| Formula | System | Theory | Remark | Reaction energy E_rxn, non-interacting separate adsorbates [eV] |
|---|---|---|---|---|
| reaction HfCp(NH)Cl2* → HfCp(NH)Cl* + Cl* on Hf/N-terminated HfN(100) | - | optB88-vdW//rev-vdW-DF2 | this method puts whole depositions too far uphill | -0.19 |
| elementary step SiH2I2* → SiH2I* + I* on the Pt-precovered (17.7 per nm²) Si-terminated PtSi(011) surface, axes b < a < c | 1.58 nm² cell | optB88-vdW//rev-vdW-DF2 | not checked against measurements; an adsorbed state may be short-lived; it may split as it lands; the surface itself rearranges | -1.37 |
| elementary step Rh(C2H4)2* → Rh(C2H4)* + C2H4* over the Al/Rh termination of RhAl(110) after deposition of 11.9 Al atoms per nm² | 1.01 nm² cell | rev-vdW-DF2 | this method puts whole depositions too far uphill | -0.93 |
| Ru(C6H6)* → Ru* + C6H6* on the Al-terminated RuAl(100) surface with 9.3 Al nm⁻² preadsorbed | 1.07 nm² cell | RPBE//rev-vdW-DF2 | this method puts whole depositions too far uphill | 0.65 |